DFT results

Task: estimate the r²SCAN result for Ti2SnO6 (C222).
Answer: electron band mass 1.38 m_0

Q: What does r2SCAN+D3(BJ) give for monoclinic AlIn5P6 (Cm) ([001] axis strained by +3%, remaining dimensions unchanged)?
A: The electron band mass is 0.09 m_0.